Calculated properties

We ran r2SCAN+rVV10 on the etch step (*O)3SiBr + HF(g) + H2O(g) → (*O)2SiBrF + *OH + H2O(g) (HF breaking the Si-O back bond, with H2O as the proton's relay) on α-cristobalite SiO2(101) slab terminated by 4.9 single Si–OH groups per nm² of surface (cell area 1.63 nm²) and found that its calculated energy gap Eg of the thin slab with its surface states prior to the reaction is 6.37 eV and its calculated gap between the highest occupied and lowest unoccupied levels of the thin slab, surface states included, after the step and loss of any gaseous product is 6.47 eV.
When the etch step (*Si)3Si(OH) + HBr(g) → (*Si)3SiBr + H2O(g) (HBr replacing OH) on OH-passivated Si(111) with one OH per outermost Si atom (cell area 1.15 nm²) is calculated with HSE06-D3(BJ)//r2SCAN+rVV10 (remark: its k-points omit Γ, so the gap may be too wide), the calculated energy gap Eg of the thin slab with its surface states prior to the reaction is 1.74 eV, the E_HOMO − E_vac of the slab before reaction is -4.91 eV, the E_LUMO − E_vac of the slab before reaction is -3.17 eV, the calculated gap between the highest occupied and lowest unoccupied levels of the thin slab, surface states included, after the step and loss of any gaseous product is 1.75 eV, the highest occupied energy level of the slab relative to vacuum after the reaction step and removal of any gaseous product is -5.17 eV and the bottom of the slab's unoccupied states relative to vacuum at the end of the step, with any evolved gas removed is -3.43 eV.